DFT results

formula & space group & case & functional & remark & result \\
\hline
HfIrCuAl & #216 & (1 1 0) face, thickness t = 6.6 Å & r2SCAN & doubtful & DOS within ~0.2 eV of E$_{F}$ 0.521 states/eV per atom \\
MgAuIn & P-62m & neutral H interstitial, 27-atom cell & PBEsol & - & DOS within ~0.4 eV of E$_{F}$ 0.311 states/eV per atom \\
CoNi$_{3}$ & #139 & - & r2SCAN & - & volume 10.6 Å³/atom \\
Hf$_{2}$NbTe$_{6}$ & #12 & two-dimensional crystal, layer number N = 1 & HSE06+D3(BJ) & - & work function 4.74 eV \\
SrMg$_{2}$Ir$_{2}$ & #139 & (1 0 0) face, thickness t = 6.5 Å & r2SCAN & - & average nearest-neighbor distance ⟨d$_{NN}$⟩ 2.629 Å; slab thickness d between the centres of the outermost atoms 4.485 Å; closest atom–atom distance 2.406 Å \\
NaAsS$_{2}$ & #9 & Cl-for-S substitution ($\mathrm{Cl_{S}}$) (4-fold site), substituted fraction x = 1/16 & SCAN & - & total spin moment m$_{s}$ of the cell 1 μ_B; largest local spin magnetic moment μ$_{spin}$ 0.296 μ_B \\
Al5PSb4 & Cm & As substituting for P, 1 in 5 & HSE06 & doubtful: it includes the strain energy of another functional's geometry & substitutional energy 0.00 eV \\
ditantalum silicide (Ta$_{2}$Si) & #140 & Cu-for-Si substitution ($\mathrm{Cu_{Si}}$), substituted fraction x = 1/8 & BLYP & doubtful: it includes the strain energy of another functional's geometry & substitutional energy 0.71 eV \\
YTaIr$_{2}$Sb$_{2}$ & #31 & (0 1 0) face, thickness t = 9.0 Å & PBEsol & - & calculated bandgap 0.00 eV \\
La$_{2}$CoRhO$_{6}$ & #148 & - & HSE06 & doubtful: the cells may be in different spin or electronic states, so their differences needn't come from the stated change & calculated bandgap 0.27 eV \\
La$_{2}$CeSn$_{3}$Bi$_{6}$ & #12 & - & PBEsol & - & longitudinal acoustic velocity (polycrystalline average) 3.000 km/s; v$_{t}$ (polycrystal) 1.464 km/s; θ$_{D}$ from the mean sound velocity 160.3 K \\
Zr$_{3}$AlN & #63 & Pb-for-Zr substitution ($\mathrm{Pb_{Zr}}$) (14-fold site), with 16.7% lead & LDA & - & DOS within ~0.4 eV of E$_{F}$ 0.610 states/eV per atom \\
Pt2NiCu9 & P-3m1 & (0001) surface, 12.5 Å film & LDA & - & DOS within ~0.2 eV of E$_{F}$ 0.434 states/eV per atom \\
Al$_{2}$GaB$_{3}$N$_{6}$ & #157 & neutral missing B atom ($\mathrm{v_{B}}$), cell size N$_{atoms}$ = 36 & LDA & - & total spin moment m$_{s}$ of the cell 1.074 μ_B; largest local spin magnetic moment μ$_{spin}$ 0.235 μ_B \\
Ti$_{2}$V$_{5}$W$_{5}$ & #156 & Hf-for-vanadium substitution ($\mathrm{Hf_{V}}$) (next to 2 Ti, 3 V and 9 W), substituted fraction x = 1/15 & HSE06 & - & substitutional energy 0.51 eV \\
Zr$_{4}$MnRh$_{3}$ & #123 & (1 1 0) face, thickness t = 6.8 Å & r²SCAN+rVV10 & doubtful: it includes the strain energy of another functional's geometry & surface energy per unit area 1.80 J m⁻² \\
Mn3Sn & P63/mmc & (0001) surface, 4.2 Å film & PBEsol & - & average nearest-neighbor distance ⟨d$_{NN}$⟩ 2.507 Å; slab thickness d between the centres of the outermost atoms 3.008 Å; closest atom–atom distance 2.427 Å \\
MgLaZnIn & F-43m & Ga substituting for Zn, 1 in 8 & r2SCAN & - & lattice parameter a 7.329 Å; average distance from the dopant site to its 8 nearest neighbors 3.172 Å \\
bismuth selenide bromide (BiSeBr) & - & S-for-Se substitution ($\mathrm{S_{Se}}$) in a sheet, substituted fraction x = 1/12 & HISS & doubtful & ionization potential (IP) 7.03 eV \\
Zr$_{3}$FeAl$_{3}$Si$_{2}$ & #189 & Hf-for-Zr substitution ($\mathrm{Hf_{Zr}}$), with 16.7% hafnium & r2SCAN & - & lattice parameter a 6.590 Å; lattice constant c 3.923 Å; average distance from the dopant site to its 11 nearest neighbors 2.913 Å; per-atom volume change ΔV/V$_{0}$ -0.454 % \\
Mn$_{2}$FeCo & #139 & (1 0 0) face, thickness t = 5.2 Å & PBEsol & doubtful & DOS within ~0.2 eV of E$_{F}$ 1.183 states/eV per atom; spin polarisation in the vicinity of the Fermi level -23.12 %; largest local spin magnetic moment μ$_{spin}$ 2.721 μ_B \\
LaNiRhSn2 & P4/nmm & neutral Rh vacancy, 30-atom cell & r2SCAN & - & average outward displacement of the defect's nearest neighbors -0.174 Å; maximum atomic displacement in the host lattice 0.195 Å \\
PdCu5 & Cmmm & (100) surface, 7.3 Å film & optB88-vdW & doubtful & DOS within ~0.2 eV of E$_{F}$ 0.344 states/eV per atom \\
Cd$_{4}$Zn$_{3}$Te$_{7}$ & #160 & Ag-for-Cd substitution ($\mathrm{Ag_{Cd}}$) (site 1 of 4), substituted fraction x = 1/12 & PBEsol & - & substitutional energy 1.09 eV \\